Q: What does HSE12 give for WSTe (F-43m) (on the lattice of SnSTe)?
A: The density of electronic states g(E) within roughly 0.4 eV on either side of the Fermi level is 0.569 states/eV per atom.

Task: estimate the HSE06 hybrid DFT result for CaRhNiGe2 (I-4m2) (on the lattice of CaRhNiSi2).
Answer: computed energy gap 0.00 eV